First-principles data

SiF4 adsorbed on the Ir(211) surface by optB88-vdW//rev-vdW-DF2 (remark: the same calculation in rev-vdW-DF2 missed its lab check) => adsorption energy E_ads (negative = bound) -0.33 eV, ΔE_form with HF, SiH4 and H2 gases as the energy reference -5.69 eV
SnBr4 bound to hydroxylated α-Al2O3(0001), areal density of bridging OH 15.3/nm², coverage 0.73 per nm², intact by r²SCAN+rVV10 (remark: not checked against measurements; a bond of the surface opens) => adsorption energy (negative if bound) -0.88 eV
cyclopentadiene adsorbed on Mo(321) by r²SCAN+rVV10//rev-vdW-DF2 (remark: the same calculation in rev-vdW-DF2 missed its lab check) => adsorption energy E_ads (negative = bound) -2.95 eV, energy of formation from CH4(g) and H2(g) 3.82 eV
CF4 on clean Co(0001), coverage 1.19 per nm², intact by r²SCAN+rVV10 (remark: this method missed its lab check) => adsorption energy (negative if bound) -0.22 eV
HNMe2 adsorbed on Si(100)-(2×1), with one Cl on each dimer atom, coverage 0.85 per nm², intact by HSE06-D3//r²SCAN+rVV10 (remark: not checked against measurements) => adsorption energy (negative if bound) -0.26 eV
Ta(NMe2)5 adsorbed on amorphous Si3N4 with 4.3 NH2 and 4.3 NH per nm², coverage 0.86 per nm², intact by HSE06-D3//r²SCAN+rVV10 (remark: not checked against measurements; one small patch, and a learned potential made the glass; the surface is metastable, as it has a lower form) => adsorption energy (negative if bound) -1.15 eV
MoO2Cl2/Mo5Si3(110) (Si-terminated) by RPBE//rev-vdW-DF2 (remark: the same calculation in rev-vdW-DF2 missed its lab check) => adsorption energy E_ads (negative = bound) -0.70 eV, formation energy ΔEf with respect to solid molybdenum and gaseous HCl, H2O and H2 -1.44 eV
HNMe2 adsorbed on amorphous SiO2 with 4.1 F per nm², coverage 0.69 per nm², intact by HSE06-D3//r²SCAN+rVV10 (remark: not checked against measurements; one small patch, and a learned potential made the glass; the surface is metastable, as it has a lower form) => adsorption energy (negative if bound) -0.73 eV
SiMe3(NMe2) adsorbed on chlorinated monoclinic HfO2(-111), with 2.3 terminal Cl and 6.9 bridging Cl per nm², coverage 0.76 per nm², intact by rev-vdW-DF2//r²SCAN+rVV10 (remark: not checked against measurements) => adsorption energy (negative if bound) -0.46 eV
SiCl4 on the unhydroxylated, clean rutile SnO2(110) slab, coverage 0.78 per nm², intact by RPA@PBEsol//r²SCAN+rVV10 (remark: not checked against measurements; depends on the slab's thickness; at best metastable, as a reacted form is lower in r2SCAN+rVV10) => adsorption energy (negative if bound) -0.69 eV
AlMe2Cl adsorbed on the bare Ag(111) surface, coverage 0.87 per nm², intact by vdW-DF2 (remark: the same calculation in r2SCAN+rVV10 missed its lab check; counts from the monomer, though the vapour can be largely dimers) => adsorption energy (negative if bound) -0.47 eV
CH3CH2OH adsorbed on Rh(111) precovered with 9.9 CO per nm², 1.01 nm² cell by RPBE//rev-vdW-DF2 (remark: the same calculation in rev-vdW-DF2 missed its lab check on clean surfaces) => adsorption energy E_ads (negative = bound) 0.54 eV, coverage-induced change in adsorption energy from the clean surface (positive if weaker) 0.49 eV
acetic acid adsorbed on TiN(111), with a full layer of O in the places of the next N, and H on one O in three, coverage 1.08 per nm², intact by vdW-DF2 (remark: not checked against measurements; an idealized termination) => adsorption energy (negative if bound) -0.79 eV
I* on O-precovered, Co/Si-terminated CoSi(100) (7.7 O/nm²), 1.17 nm² cell by RPBE//rev-vdW-DF2 (remark: the same calculation in rev-vdW-DF2 missed its lab check on clean surfaces; the surface itself rearranges; the layer rearranges into a lower form than its reference; the layer has a lower arrangement that the search missed) => adsorption energy E_ads (negative = bound) -1.88 eV, coverage-induced change in adsorption energy from the clean surface (positive if weaker) 0.31 eV
SiH3(NMe2) adsorbed on hydroxylated anatase TiO2(001), with 4.7 terminal OH per nm², coverage 0.78 per nm², intact by ωB97M-V//r²SCAN+rVV10 (remark: not checked against measurements; the real surface's reconstruction is left out) => adsorption energy (negative if bound) -1.05 eV
hydroxylated β-Ga2O3(010) (5.8 terminal + 5.8 bridging OH per nm²) with adsorbed AlCl3, coverage 0.73 per nm², intact by RPA@PBEsol//r²SCAN+rVV10 (remark: not checked against measurements; counts from the monomer, though the vapour can be largely dimers; at best metastable, as a reacted form is lower in r2SCAN+rVV10) => adsorption energy (negative if bound) -2.14 eV
CH3CH2CH2CH3 on Al/Rh-terminated RhAl(110) by optB88-vdW//rev-vdW-DF2 (remark: the same calculation in rev-vdW-DF2 missed its lab check) => adsorption energy E_ads (negative = bound) -0.55 eV, energy of formation from CH4(g) and H2(g) 1.41 eV
freestanding WSe2 monolayer with adsorbed CF2, coverage 0.66 per nm², intact by RPBE-D3//r²SCAN+rVV10 (remark: not checked against measurements) => adsorption energy (negative if bound) -0.15 eV
NH3 adsorbed on hydroxylated MgO(111), with 13.1 bridging OH per nm², coverage 1.09 per nm², intact by r²SCAN+rVV10 (remark: not checked against measurements) => adsorption energy (negative if bound) -0.29 eV
Co(CO)3(NO) on Si-terminated CoSi2(111) with 2.7 Co atoms per nm² preadsorbed, 1.12 nm² cell by optB88-vdW//rev-vdW-DF2 (remark: the same calculation in rev-vdW-DF2 missed its lab check on clean surfaces; an adsorbed state may be short-lived; it may split as it lands) => adsorption energy E_ads (negative = bound) -1.97 eV
atomic H adsorbed on Ge(100)-(2×1), with one SH and one H on each dimer, and every SH on the same side of the row, coverage 0.78 per nm² by r²SCAN+rVV10 (remark: not checked against measurements; a bond of the surface opens) => adsorption energy (negative if bound) -1.53 eV, E(adsorbate/surface) − E(surface) − ½E(H2) 0.80 eV
Mo(NtBu)2(NMe2)2 adsorbed on Ru(0001), with a full layer of H in fcc hollows, coverage 0.63 per nm², intact by r²SCAN+rVV10 (remark: not checked against measurements; at best metastable, as a reacted form is lower in r2SCAN+rVV10) => adsorption energy (negative if bound) -1.12 eV
AlCl3 over hydroxylated h-La2O3(0001) (hexagonal, 10.0 OH per nm²), coverage 0.83 per nm², intact by rev-vdW-DF2//r²SCAN+rVV10 (remark: not checked against measurements; partly dissociated, with a bond stretched by over 18%; one of several forms of this termination; counts from the monomer, though the vapour can be largely dimers; the surface is metastable, as it has a lower form; a bond of the surface opens) => adsorption energy (negative if bound) -3.60 eV
SiI3N(CH3)2 adsorbed on Si-terminated NbSi2(10-12) by RPBE//rev-vdW-DF2 (remark: the same calculation in rev-vdW-DF2 missed its lab check) => adsorption energy E_ads (negative = bound) 0.55 eV, formation energy with respect to gaseous CH4, NH3, SiH4, HI and H2 0.76 eV